DFT-r2SCAN run on Li3AsSe4 (Pmn21) finished: energy separation ΔE to the next valence band = 0.06 eV
DFT-r2SCAN run on Sr₂BiAuO₆ (C2/m, monoclinic) finished: energy separation ΔE to the next valence band = 0.28 eV
r2SCAN+rVV10 run on K₄NdEr₃Se₈ (R3̄m, rhombohedral) finished: energy separation ΔE to the next valence band = 0.00 eV
DFT-r2SCAN run on LaPdF₇ (P2₁/c, monoclinic) finished: energy separation ΔE to the next valence band = 0.00 eV